Computed values

crystal, case, theory, remark, shortest distance from the molecule's N to an inhibitor's H [Å], height of the precursor's Hf above the undisturbed layer's top heavy atom [Å], net Bader charge of the adsorbed molecule [e]
clean W(110), "tetrakis(dimethylamido)hafnium adsorbed on a full inhibitor layer of aniline (bound by aniline → C6H6N* + ½ H2; 2.7 per nm²), less one molecule per cell,, supercell area of 1.48 nm²", r²SCAN+rVV10, -, 2.35, 2.6, -0.05
clean Cu(111), "(cyclopentadienyl)tris(dimethylamido)hafnium adsorbed on a full inhibitor layer of octylphosphonic acid (bound by OctPO3H2 → PC8H18O3* + ½ H2; 5.4 per nm²), less one molecule per cell,, supercell area of 1.48 nm²", r²SCAN+rVV10, the reference layer relaxed to a lower form, 2.51, 3.4, 0.02
clean Pt(111), "tetrakis(dimethylamido)hafnium adsorbed on a full inhibitor layer of butanal (bound by butanal → C4H7O* + ½ H2; 5.4 per nm²), less one molecule per cell,, supercell area of 1.67 nm²", r²SCAN+rVV10, the reference layer relaxed to a lower form, 2.43, 1.7, 0.03